When CsIn3Te4 in P4/mcc is calculated with r²SCAN+rVV10, the computed VBM–CBM gap is 0.97 eV.